Simulation summary

formula; space group; case; theory; elastic strain energy [meV per atom]; average in-plane stress (σxx + σyy)/2 (tensile > 0) [GPa]
Cd3HgTe4; #156; +0.5% biaxial strain in the (0001) plane; PET-OMAD-S+D3(BJ) (machine-learned potential); 0.376; 0.362